Task: estimate the ωB97M-V//ωB97X-D3(BJ) result for gaseous PCl(OSiMe3) (name: chloro(trimethylsiloxo)phosphorus) (remark: not checked against measurements).
Answer: electron affinity (adiabatic) 1.04 eV

Task: estimate the PBE0-D3(BJ)//ωB97X-D3(BJ) result for gaseous Mg(O2CH)2 (name: bis(formato)magnesium) (remark: not checked against measurements; the ion is at best metastable).
Answer: electron affinity (adiabatic) 0.18 eV and vertical electron detachment energy of the anion 1.10 eV

Task: estimate the r²SCAN-D4//ωB97X-D3(BJ) result for gaseous CoH(CO) (name: carbonylhydridocobalt) (remark: not checked against measurements; the double hybrid and the other functionals disagree).
Answer: electron affinity (adiabatic) 1.37 eV and vertical electron detachment energy of the anion 1.48 eV

Task: estimate the ωB97M-V//ωB97X-D3(BJ) result for gaseous AlMe2(NHMe2) (name: (dimethylamine)dimethylaluminium) (remark: not checked against measurements).
Answer: electron affinity (adiabatic) 0.29 eV

Q: What does r²SCAN-D4//ωB97X-D3(BJ) give for gaseous SiF3(OiPr) (name: trifluoro(isopropoxy)silane) (remark: not checked against measurements; the ion is at best metastable; a dipole-bound anion wouldn't show in this basis)?
A: The electron affinity (adiabatic) is -0.54 eV.

Q: What does CCSD(T)//ωB97X-D3(BJ) give for gaseous SiF2(NH3) (name: amminedifluorosilicon) (remark: not checked against measurements; the ion is at best metastable; a dipole-bound anion wouldn't show in this basis)?
A: The adiabatic electron affinity (AEA) with the anion as a loose complex of fragments is -0.11 eV.

Task: estimate the ωB97M-V//ωB97X-D3(BJ) result for gaseous (CH3)2COH (remark: not checked against measurements; the ion is at best metastable).
Answer: electron affinity (adiabatic) -0.10 eV

Task: estimate the r²SCAN-D4//ωB97X-D3(BJ) result for gaseous Si(CF3)2 (name: bis(trifluoromethyl)silicon) (remark: this method's mean absolute error is over its lab check's limit).
Answer: electron affinity (adiabatic) 2.57 eV

Q: What does CCSD(T)//ωB97X-D3(BJ) give for gaseous SnMe3(NH2) (name: amidotrimethyltin) (remark: not checked against measurements; the ion is at best metastable)?
A: The electron affinity (adiabatic) is -0.54 eV and the vertical electron detachment energy of the anion is 0.64 eV.

Task: estimate the ωB97M-V//ωB97X-D3(BJ) result for gaseous CF2CBr (remark: not checked against measurements).
Answer: electron affinity (adiabatic) 2.60 eV

Q: What does ωB97M-V//ωB97X-D3(BJ) give for gaseous AlCl2(C2H4) (name: dichloro(ethylene)aluminium) (remark: not checked against measurements)?
A: The electron affinity (adiabatic) is 2.12 eV.

Q: What does ωB97M-V//ωB97X-D3(BJ) give for gaseous AlEt3 (name: triethylaluminium) (remark: not checked against measurements; the ion is at best metastable)?
A: The electron affinity (adiabatic) is -0.08 eV and the vertical electron detachment energy of the anion is 0.62 eV.

Task: estimate the CCSD(T)//ωB97X-D3(BJ) result for gaseous Rh(PH3) (name: (phosphine)rhodium) (remark: not checked against measurements; a ground state's spin is unsure; more diffuse functions might bind the anion more).
Answer: electron affinity (adiabatic) 0.41 eV and vertical electron detachment energy of the anion 0.40 eV

Task: estimate the B2GP-PLYP-D3(BJ)//ωB97X-D3(BJ) result for gaseous BCl2Br (name: bromodichloroborane) (remark: not checked against measurements).
Answer: electron affinity (adiabatic) 0.60 eV and vertical electron detachment energy of the anion 1.79 eV

Task: estimate the B2GP-PLYP-D3(BJ)//ωB97X-D3(BJ) result for gaseous GeMe3(OCH2CF3) (name: trimethyl(2,2,2-trifluoroethoxy)germane) (remark: not checked against measurements; the ion is at best metastable; a dipole-bound anion wouldn't show in this basis).
Answer: electron affinity (adiabatic) -0.78 eV

Q: What does ωB97M-V//ωB97X-D3(BJ) give for gaseous SiH(NMe2) (name: (dimethylamido)hydridosilicon) (remark: not checked against measurements; more diffuse functions might bind the anion more; the ion is at best metastable)?
A: The electron affinity (adiabatic) is -0.02 eV and the vertical electron detachment energy of the anion is 0.14 eV.

Task: estimate the ωB97M-V//ωB97X-D3(BJ) result for gaseous SnCpMe2 (name: (cyclopentadienyl)dimethyltin) (remark: not checked against measurements).
Answer: adiabatic electron affinity (AEA) for forming the rearranged anion 2.10 eV

Task: estimate the ωB97M-V//ωB97X-D3(BJ) result for gaseous Cr(CO)6 (name: hexacarbonylchromium) (remark: not checked against measurements).
Answer: electron affinity (adiabatic) 0.30 eV and vertical electron detachment energy of the anion 1.47 eV

Task: estimate the ωB97M-V//ωB97X-D3(BJ) result for gaseous CHClCCl (remark: not checked against measurements).
Answer: adiabatic electron affinity (AEA) with the anion as a loose complex of fragments 2.97 eV

Q: What does B2GP-PLYP-D3(BJ)//ωB97X-D3(BJ) give for gaseous HfEt(NMe2)3 (name: tris(dimethylamido)(ethyl)hafnium) (remark: not checked against measurements; the ion is at best metastable)?
A: The electron affinity (adiabatic) is -0.70 eV and the vertical electron detachment energy of the anion is 0.30 eV.

Q: What does r²SCAN-D4//ωB97X-D3(BJ) give for gaseous AlH2(nBu) (name: butyldihydridoaluminium) (remark: not checked against measurements)?
A: The electron affinity (adiabatic) is 0.39 eV and the vertical electron detachment energy of the anion is 1.07 eV.

Task: estimate the CCSD(T)//ωB97X-D3(BJ) result for gaseous MgMe2 (name: dimethylmagnesium) (remark: not checked against measurements; the ion is at best metastable).
Answer: electron affinity (adiabatic) 0.06 eV and vertical electron detachment energy of the anion 0.44 eV

Q: What does r²SCAN-D4//ωB97X-D3(BJ) give for gaseous SbH2(NHMe) (name: dihydrido(methylamido)antimony) (remark: not checked against measurements; the ion is at best metastable)?
A: The electron affinity (adiabatic) is -0.15 eV and the vertical electron detachment energy of the anion is 0.77 eV.

Task: estimate the CCSD(T)//ωB97X-D3(BJ) result for gaseous In(OH) (name: hydroxoindium) (remark: not checked against measurements; more diffuse functions might bind the anion more).
Answer: electron affinity (adiabatic) 0.07 eV and vertical electron detachment energy of the anion 0.13 eV